Computed values

Formula  System  Method  Remark  Result
CH3C(C)CHC(C)CH3(a) → CH3C(C)CHCCH3(a) + C(a) on the ruthenium (0001) surface  -  harmonic transition-state theory on RPBE//rev-vdW-DF2  -  200 °C forward rate constant, log10(k/s⁻¹) -4.0; 300 °C forward rate constant, log10(k/s⁻¹) -1.0; 400 °C forward rate constant, log10(k/s⁻¹) 1.1; log10 of the reverse rate coefficient in s⁻¹ per surface site at 300 °C, for unit coverages of the reacting species 3.8
reaction Rh(cod)(Cp)* → Rh(cyclo[CH2CH2CHCHCH2CHCHCH])(Cp)* + H* on Rh(111) precovered with 1.3 (Cp) per nm²  1.57 nm² cell, cod: 1,5-cyclooctadiene  harmonic transition-state theory on RPBE//rev-vdW-DF2  may be too fast, as any rise to the separated fragments isn't counted; the reactant is unbound in this method, so this means little  200 °C forward rate constant, log10(k/s⁻¹) 6.2; 300 °C forward rate constant, log10(k/s⁻¹) 7.5; 400 °C forward rate constant, log10(k/s⁻¹) 8.3
decomposition of adsorbed CCHC(O)CCHC to adsorbed CCHC(C)O and adsorbed CHC on the Mo(110) surface  -  harmonic transition-state theory on RPBE//rev-vdW-DF2  -  200 °C forward rate constant, log10(k/s⁻¹) 5.9; 300 °C forward rate constant, log10(k/s⁻¹) 7.2; 400 °C forward rate constant, log10(k/s⁻¹) 8.1; log10 of the reverse rate coefficient in s⁻¹ per surface site at 300 °C, for unit coverages of the reacting species 1.6
Al(CH3)2Cl* + ScBr3* -> Al(CH3)2BrCl* + ScBr2* on Al/Sc-terminated Al3Sc (111)  -  harmonic transition-state theory on optB88-vdW//rev-vdW-DF2  the same calculation in rev-vdW-DF2 missed its lab check on barriers; a lower path, on which other bonds change too, may exist; only an estimate, as no saddle converged  log10 of the forward rate coefficient in s⁻¹ per surface site at 200 °C, for unit coverages of the reactants -1.3; log10 of the forward rate coefficient in s⁻¹ per surface site at 300 °C, for unit coverages of the reactants 1.3; log10 of the forward rate coefficient in s⁻¹ per surface site at 400 °C, for unit coverages of the reactants 3.1; log10 of the reverse rate coefficient in s⁻¹ per surface site at 300 °C, for unit coverages of the reacting species 10.0
reaction Ni(acac)2* → Ni(CH3C(O)CC(CH3)O)(acac)* + H* on Al/Ni-terminated NiAl(110) precovered with 21.9 Ni per nm²  1.64 nm² cell, acac: acetylacetonate  harmonic transition-state theory on rev-vdW-DF2  this method missed its lab check on clean surfaces' barriers; the program warned about an electronic state; the surface itself rearranges; may be too fast, as any rise to the separated fragments isn't counted  200 °C forward rate constant, log10(k/s⁻¹) 0.6; 300 °C forward rate constant, log10(k/s⁻¹) 2.7; 400 °C forward rate constant, log10(k/s⁻¹) 4.2
elementary step CH2CN* + * → CHCN* + H* on W(110)  -  harmonic transition-state theory on rev-vdW-DF2  this method missed its lab check on barriers  200 °C forward rate constant, log10(k/s⁻¹) 6.1; 300 °C forward rate constant, log10(k/s⁻¹) 7.2; 400 °C forward rate constant, log10(k/s⁻¹) 8.1; log10 of the reverse rate coefficient in s⁻¹ per surface site at 300 °C, for unit coverages of the reacting species 4.1
reaction Ni(tmeda)* → Ni(CH3N(CH3)CH2CHN(CH3)CH3)* + H* on Ni(111)  tmeda: tetramethylethylenediamine  harmonic transition-state theory on rev-vdW-DF2  this method missed its lab check on barriers; the barrier may be too low, as DFT didn't follow the whole path  200 °C forward rate constant, log10(k/s⁻¹) -0.6; 300 °C forward rate constant, log10(k/s⁻¹) 1.9; 400 °C forward rate constant, log10(k/s⁻¹) 3.7; log10 of the reverse rate coefficient in s⁻¹ per surface site at 300 °C, for unit coverages of the reacting species 3.6
TiNCl2(ads) → TiNCl(ads) + Cl(ads) on TiN(100) with mixed N/Ti termination  -  harmonic transition-state theory on r2SCAN+rVV10//rev-vdW-DF2  the same calculation in rev-vdW-DF2 missed its lab check on barriers  200 °C forward rate constant, log10(k/s⁻¹) -3.8; 300 °C forward rate constant, log10(k/s⁻¹) -0.9; 400 °C forward rate constant, log10(k/s⁻¹) 1.1; log10 of the reverse rate coefficient in s⁻¹ per surface site at 300 °C, for unit coverages of the reacting species 7.7
reaction CNH* → CN* + H* on Si-terminated ZrSi2(021) (axes c < a < b)  -  harmonic transition-state theory on RPBE//rev-vdW-DF2  -  200 °C forward rate constant, log10(k/s⁻¹) 9.7; 300 °C forward rate constant, log10(k/s⁻¹) 10.5; 400 °C forward rate constant, log10(k/s⁻¹) 11.0; log10 of the reverse rate coefficient in s⁻¹ per surface site at 300 °C, for unit coverages of the reacting species 2.8
CH2CHCO* + O* -> CHCHCO* + OH* on Co (0001)  -  harmonic transition-state theory on rev-vdW-DF2  this method missed its lab check on barriers  log10 of the forward rate coefficient in s⁻¹ per surface site at 200 °C, for unit coverages of the reactants 2.6; log10 of the forward rate coefficient in s⁻¹ per surface site at 300 °C, for unit coverages of the reactants 4.5; log10 of the forward rate coefficient in s⁻¹ per surface site at 400 °C, for unit coverages of the reactants 5.8; log10 of the reverse rate coefficient in s⁻¹ per surface site at 300 °C, for unit coverages of the reacting species 5.5
CHOH(ads) → CH(ads) + OH(ads) on Si-terminated t-MoSi2(112)  -  harmonic transition-state theory on RPBE//rev-vdW-DF2  the surface itself rearranges  200 °C forward rate constant, log10(k/s⁻¹) 5.3; 300 °C forward rate constant, log10(k/s⁻¹) 6.6; 400 °C forward rate constant, log10(k/s⁻¹) 7.5; log10 of the reverse rate coefficient in s⁻¹ per surface site at 300 °C, for unit coverages of the reacting species -10.6
NH3* + Cl* -> NH2* + HCl* on Ir (111)  -  harmonic transition-state theory on optB88-vdW//rev-vdW-DF2  the same calculation in rev-vdW-DF2 missed its lab check on barriers  log10 of the forward rate coefficient in s⁻¹ per surface site at 200 °C, for unit coverages of the reactants -5.6; log10 of the forward rate coefficient in s⁻¹ per surface site at 300 °C, for unit coverages of the reactants -2.5; log10 of the forward rate coefficient in s⁻¹ per surface site at 400 °C, for unit coverages of the reactants -0.2; log10 of the reverse rate coefficient in s⁻¹ per surface site at 300 °C, for unit coverages of the reacting species 8.5
reaction tmm* → CH2CCH2* + CH2* on Cu(111)  tmm: trimethylenemethane  harmonic transition-state theory on r2SCAN+rVV10//rev-vdW-DF2  the same calculation in rev-vdW-DF2 missed its lab check on barriers; the saddle has no imaginary mode on a rigid slab  200 °C forward rate constant, log10(k/s⁻¹) -6.7; 300 °C forward rate constant, log10(k/s⁻¹) -3.3; 400 °C forward rate constant, log10(k/s⁻¹) -0.9; log10 of the reverse rate coefficient in s⁻¹ per surface site at 300 °C, for unit coverages of the reacting species 10.1
the reaction TiBr4* + AlH3* → AlH3Br* + TiBr3* on Al-terminated Al3Ti(110)  -  harmonic transition-state theory on r2SCAN+rVV10//rev-vdW-DF2  the same calculation in rev-vdW-DF2 missed its lab check on barriers; may include the slab's own magnetism; the program warned about an electronic state  log10 of the forward rate coefficient in s⁻¹ per surface site at 200 °C, for unit coverages of the reactants 7.3; log10 of the forward rate coefficient in s⁻¹ per surface site at 300 °C, for unit coverages of the reactants 8.2; log10 of the forward rate coefficient in s⁻¹ per surface site at 400 °C, for unit coverages of the reactants 8.8; log10 of the reverse rate coefficient in s⁻¹ per surface site at 300 °C, for unit coverages of the reacting species 7.5
formation of CH2CN* and CH2* from CH2C(CH2)N* on the Ni/Si-terminated (111) facet of NiSi already carrying 13.0 Si adatoms per nm²  1.16 nm² cell  harmonic transition-state theory on r2SCAN+rVV10//rev-vdW-DF2  the same calculation in rev-vdW-DF2 missed its lab check on clean surfaces' barriers; the surface itself rearranges  200 °C forward rate constant, log10(k/s⁻¹) -14.8; 300 °C forward rate constant, log10(k/s⁻¹) -9.9; 400 °C forward rate constant, log10(k/s⁻¹) -6.5; log10 of the reverse rate coefficient in s⁻¹ per surface site at 300 °C, for unit coverages of the reacting species -9.8
H loss from (CH3)3CNH* to give (CH3)3CN* and H* on the N-terminated (10-11) facet of epsilon-TaN  -  harmonic transition-state theory on r2SCAN+rVV10//rev-vdW-DF2  the same calculation in rev-vdW-DF2 missed its lab check on barriers  200 °C forward rate constant, log10(k/s⁻¹) 6.4; 300 °C forward rate constant, log10(k/s⁻¹) 7.5; 400 °C forward rate constant, log10(k/s⁻¹) 8.4; log10 of the reverse rate coefficient in s⁻¹ per surface site at 300 °C, for unit coverages of the reacting species -2.0
the reaction Al(CH3)F2* → Al(CH3)F* + F* on Al/Ir-terminated IrAl(110)  -  harmonic transition-state theory on RPBE//rev-vdW-DF2  -  200 °C forward rate constant, log10(k/s⁻¹) 6.5; 300 °C forward rate constant, log10(k/s⁻¹) 7.7; 400 °C forward rate constant, log10(k/s⁻¹) 8.6; log10 of the reverse rate coefficient in s⁻¹ per surface site at 300 °C, for unit coverages of the reacting species 12.0; log10 of the probability of reaction per surface impingement from the gas at 300 °C -0.1
W(CH3)2* → W(CH2)(CH3)* + H* on the Si-terminated tetragonal WSi2(112) surface  -  harmonic transition-state theory on r2SCAN+rVV10//rev-vdW-DF2  the same calculation in rev-vdW-DF2 missed its lab check on barriers; the barrier may be too low, as DFT didn't follow the whole path  200 °C forward rate constant, log10(k/s⁻¹) 6.2; 300 °C forward rate constant, log10(k/s⁻¹) 7.4; 400 °C forward rate constant, log10(k/s⁻¹) 8.2; log10 of the reverse rate coefficient in s⁻¹ per surface site at 300 °C, for unit coverages of the reacting species 3.5
dissociation of adsorbed SiH2Cl into adsorbed SiHCl and an adsorbed H atom on Si-terminated PtSi(011) (axes b < a < c)  -  harmonic transition-state theory on rev-vdW-DF2  this method missed its lab check on barriers  200 °C forward rate constant, log10(k/s⁻¹) 7.1; 300 °C forward rate constant, log10(k/s⁻¹) 8.0; 400 °C forward rate constant, log10(k/s⁻¹) 8.6; log10 of the reverse rate coefficient in s⁻¹ per surface site at 300 °C, for unit coverages of the reacting species 5.6
cyclo[CH(SiCl)CHCHCHCH]* -> (Cp)* + SiCl* on Si-terminated NbSi2(10-12)  -  harmonic transition-state theory on optB88-vdW//rev-vdW-DF2  the same calculation in rev-vdW-DF2 missed its lab check on barriers; the barrier may be too low, as DFT didn't follow the whole path  200 °C forward rate constant, log10(k/s⁻¹) 8.7; 300 °C forward rate constant, log10(k/s⁻¹) 9.6; 400 °C forward rate constant, log10(k/s⁻¹) 10.3; log10 of the reverse rate coefficient in s⁻¹ per surface site at 300 °C, for unit coverages of the reacting species 6.0
the reaction Al(C2H5)2Br* → Al(C2H5)Br* + C2H5* on Al-terminated γ-TiAl(110)  -  harmonic transition-state theory on optB88-vdW//rev-vdW-DF2  the same calculation in rev-vdW-DF2 missed its lab check on barriers; no saddle, as the path falls straight to the products  200 °C forward rate constant, log10(k/s⁻¹) 12.9; 300 °C forward rate constant, log10(k/s⁻¹) 12.8; 400 °C forward rate constant, log10(k/s⁻¹) 12.8; log10 of the reverse rate coefficient in s⁻¹ per surface site at 300 °C, for unit coverages of the reacting species 11.2; log10 of the probability of reaction per surface impingement from the gas at 300 °C 0.0
the reaction CH3CHC* → CH2CHC* + H* on Si-terminated NiSi2(111)  -  harmonic transition-state theory on rev-vdW-DF2  this method missed its lab check on barriers  200 °C forward rate constant, log10(k/s⁻¹) 3.1; 300 °C forward rate constant, log10(k/s⁻¹) 4.8; 400 °C forward rate constant, log10(k/s⁻¹) 6.1; log10 of the reverse rate coefficient in s⁻¹ per surface site at 300 °C, for unit coverages of the reacting species 4.6
splitting of CCHCHCCHC* into CCHCHC* and CHC* on the C54-TiSi2(111) surface with silicon as the outermost layer  -  harmonic transition-state theory on rev-vdW-DF2  this method missed its lab check on barriers; the surface itself rearranges  200 °C forward rate constant, log10(k/s⁻¹) -6.3; 300 °C forward rate constant, log10(k/s⁻¹) -2.8; 400 °C forward rate constant, log10(k/s⁻¹) -0.3; log10 of the reverse rate coefficient in s⁻¹ per surface site at 300 °C, for unit coverages of the reacting species 2.8